Task: estimate the DFT (r2SCAN) result for BaCuCrSe3 [P21/m] (at 300 K).
Answer: median group speed of heat-carrying modes in the direction of best heat conduction 1.5 km/s and median τ of heat-carrying phonons along the κ_max direction 11 ps

Task: estimate the r2SCAN+rVV10 result for LaCuSe2 [P21/c] (calculated at 300 K).
Answer: median group velocity of heat-carrying phonons along the direction of lowest thermal conductivity 0.90 km/s and median phonon scattering time for heat-carrying modes in the direction of poorest heat conduction 1.9 ps

Task: estimate the r2SCAN+rVV10 result for SnGeSe2 [Pmc21] (at 300 K).
Answer: median group velocity of heat-carrying phonons along the direction of lowest thermal conductivity 1.3 km/s and median phonon scattering time for heat-carrying modes in the direction of poorest heat conduction 19 ps

Task: estimate the r2SCAN+rVV10 result for samarium oxybromide [P4/nmm] (calculated at 300 K).
Answer: median group speed of heat-carrying modes in the direction of best heat conduction 2.1 km/s and median τ of heat-carrying phonons along the κ_max direction 7.8 ps

Q: What does r2SCAN+rVV10 give for InSiTe [R-3m] (at 300 K)?
A: The median group velocity of heat-carrying phonons along the direction of lowest thermal conductivity is 0.52 km/s and the median phonon scattering time for heat-carrying modes in the direction of poorest heat conduction is 69 ps.

Q: What does DFT (r2SCAN) give for Y2Ti2O5Se2 [I4/mmm] (calculated at 300 K)?
A: The median group velocity of heat-carrying phonons along the direction of lowest thermal conductivity is 2.6 km/s and the median phonon scattering time for heat-carrying modes in the direction of poorest heat conduction is 26 ps.

Task: estimate the r2SCAN+rVV10 result for CaAl2Se4 [Cccm] (calculated at 300 K).
Answer: median group velocity of heat-carrying phonons along the direction of lowest thermal conductivity 1.6 km/s and median phonon scattering time for heat-carrying modes in the direction of poorest heat conduction 6.0 ps

Task: estimate the r2SCAN+rVV10 result for Zn4(P2S6)3 [C2/m] (at 300 K).
Answer: median group velocity of heat-carrying phonons along the direction of lowest thermal conductivity 1.2 km/s and median phonon scattering time for heat-carrying modes in the direction of poorest heat conduction 16 ps

Task: estimate the r2SCAN+rVV10 result for CsAuS [Cmcm] (calculated at 300 K).
Answer: median group speed of heat-carrying modes in the direction of best heat conduction 1.7 km/s and median τ of heat-carrying phonons along the κ_max direction 7.2 ps

Task: estimate the r2SCAN+rVV10 result for Ba2OI2 [Ibam] (calculated at 600 K).
Answer: median group velocity of heat-carrying phonons along the direction of lowest thermal conductivity 1.1 km/s and median phonon scattering time for heat-carrying modes in the direction of poorest heat conduction 3.4 ps

Task: estimate the r2SCAN+U result for Bi2NiO6 [Pnnm] (at 600 K).
Answer: median group velocity of heat-carrying phonons along the direction of lowest thermal conductivity 1.8 km/s and median phonon scattering time for heat-carrying modes in the direction of poorest heat conduction 14 ps

Q: What does r2SCAN+rVV10 give for gallium telluride [R-3m] (calculated at 600 K)?
A: The median group velocity of heat-carrying phonons along the direction of lowest thermal conductivity is 1.1 km/s and the median phonon scattering time for heat-carrying modes in the direction of poorest heat conduction is 46 ps.

Q: What does DFT (r2SCAN) give for niobium dioxide [P-1] (calculated at 300 K)?
A: The median group speed of heat-carrying modes in the direction of best heat conduction is 2.9 km/s and the median τ of heat-carrying phonons along the κ_max direction is 8.6 ps.

Q: What does r2SCAN+rVV10 give for ScAsS3 [Pnma] (calculated at 300 K)?
A: The median group speed of heat-carrying modes in the direction of best heat conduction is 2.0 km/s and the median τ of heat-carrying phonons along the κ_max direction is 5.8 ps.

Q: What does DFT (r2SCAN) give for strontium metavanadate [Pnma] (calculated at 300 K)?
A: The median group velocity of heat-carrying phonons along the direction of lowest thermal conductivity is 1.9 km/s and the median phonon scattering time for heat-carrying modes in the direction of poorest heat conduction is 6.8 ps.

Task: estimate the r2SCAN+rVV10 result for Pa2N3Cl [C2/m] (calculated at 300 K).
Answer: median group velocity of heat-carrying phonons along the direction of lowest thermal conductivity 1.4 km/s and median phonon scattering time for heat-carrying modes in the direction of poorest heat conduction 67 ps

Q: What does DFT (r2SCAN) give for Ruddlesden–Popper KLaTiO4 (calculated at 300 K)?
A: The median group speed of heat-carrying modes in the direction of best heat conduction is 2.6 km/s and the median τ of heat-carrying phonons along the κ_max direction is 4.0 ps.

Q: What does r2SCAN+rVV10 give for RuBi4I2 [I4/m] (at 300 K)?
A: The median group speed of heat-carrying modes in the direction of best heat conduction is 1.8 km/s and the median τ of heat-carrying phonons along the κ_max direction is 8.3 ps.

Task: estimate the DFT (r2SCAN) result for GaCrS3 [Pnma] (calculated at 300 K).
Answer: median group velocity of heat-carrying phonons along the direction of lowest thermal conductivity 1.8 km/s and median phonon scattering time for heat-carrying modes in the direction of poorest heat conduction 85 ps

Task: estimate the DFT (r2SCAN) result for In2Ga3P3S3 [Pmm2] (calculated at 300 K).
Answer: median group velocity of heat-carrying phonons along the direction of lowest thermal conductivity 1.3 km/s and median phonon scattering time for heat-carrying modes in the direction of poorest heat conduction 32 ps

Q: What does r2SCAN+rVV10 give for hexagonal Sb2Te [P-3m1] (calculated at 300 K) (remark: Its ground state's k-mesh showed a gap that its calculated bands lack, so these runs had an insulator's smearing and k-points, and their numbers may be far off)?
A: The median group velocity of heat-carrying phonons along the direction of lowest thermal conductivity is 0.68 km/s and the median phonon scattering time for heat-carrying modes in the direction of poorest heat conduction is 11 ps.

Q: What does r2SCAN+rVV10 give for RhTeCl [C2/m] (at 600 K)?
A: The median group velocity of heat-carrying phonons along the direction of lowest thermal conductivity is 0.76 km/s and the median phonon scattering time for heat-carrying modes in the direction of poorest heat conduction is 15 ps.

Q: What does DFT (r2SCAN) give for CaB2C2 [I4/mcm] (calculated at 300 K)?
A: The median group velocity of heat-carrying phonons along the direction of lowest thermal conductivity is 3.5 km/s and the median phonon scattering time for heat-carrying modes in the direction of poorest heat conduction is 8.0 ps.

Q: What does r2SCAN+rVV10 give for WMo3S8 [P-6m2] (calculated at 300 K)?
A: The median group velocity of heat-carrying phonons along the direction of lowest thermal conductivity is 1.6 km/s and the median phonon scattering time for heat-carrying modes in the direction of poorest heat conduction is 100 ps.